formula  symmetry  case  theory  result
A15 V3Ge  -  -4.5% equibiaxial strain in (001)  LDA  density of states within about 0.2 eV of the Fermi level 0.902 states/eV per atom; mean in-plane stress, positive in tension -17.58 GPa
PdO (palladium oxide)  F-43m  -  TPSS  density of states within about 0.2 eV of the Fermi level 1.642 states/eV per atom; mean Fermi velocity 2.979 10⁵ m/s